Calculated properties

| compound | space group | functional | calculated band gap [eV] |
|---|---|---|---|
| Ti2RuRh intermetallic | Fm-3m, no. 225 | hybrid DFT (HSE06) | 0.00 |